Computed values

We ran r²SCAN+rVV10 on one Ne atom in GeS₂ in the amorphous state (at one cell's bottleneck, in a ring of 9 Ge and 8 S atoms, centred 2.4 Å from the nearest atom of the undisturbed glass, closest contact Ne to S 2.84 Å) (remark: not checked against measurements; a learned potential made the glass; the top is approximate, as no saddle converged) and found that its permeation energy barrier ΔE_perm (top of the easiest pathway through the glass, with the free gas as zero) is 0.25 eV and its zero-point contribution to the permeation barrier is 0.02 eV. We ran LAK on r²SCAN geometries on an O atom (bonded to 1 In and 2 Ga; 3.68 Å from the defect) at an O vacancy with one H 2.4 Å away (charge -1; as H on metal; the missing O was bonded to 3 Ga; the metals nearest to the vacant site are Ga at 1.4 Å, Zn at 2.0 Å, Ga at 2.3 Å, Zn at 3.0 Å and Ga at 3.2 Å) in amorphous In-Ga-Zn oxide (In:Ga:Zn = 1:2:1) (remark: such values missed their lab check; a learned potential made the glass; metals trap two of the electrons, and in HSE06 such forms are almost never as stable as charge +1) and found that its ¹⁷O NMR quadrupolar coupling parameter C_Q is 5.30 MHz. We ran LAK on r²SCAN geometries on crystalline Si₃Ge (P-4m2) with 1.9×10²⁰ cm⁻³ of Sb impurities at 0.521% Si-site occupancy (ordered alloy, periodic neutral dopants, site beside 2 Si and 2 Ge, undoped r2SCAN lattice, site symmetry mm2, no SOC) (remark: not checked against measurements; another form is close in energy, and other methods may prefer it) and found that its impurity potential seen by electrons 0.20 eV from EC at a crystal momentum transfer of 0.40 Å⁻¹ (rms matrix element × V_cell) is 38 eV Å³. We ran binary-encounter-Bethe (BEB) theory on Hartree-Fock orbitals with an ωB97M-V threshold on gaseous TeH(NHMe) (name: hydrido(methylamido)tellurium) (remark: this method missed its lab check) and found that its σ_max (total electron-impact ionization) is 10.6 Å².